{"formula": "thortveitite-type Y₂Si₂O₇", "case": "Rh_Si center, 1 in every 6 substituted", "xc": "PBEsol+SOC", "total spin moment per cell [μ_B]": 0.995, "largest local spin magnetic moment μ_spin [μ_B]": 0.539, "maximum absolute local orbital moment [μ_B]": 0.115}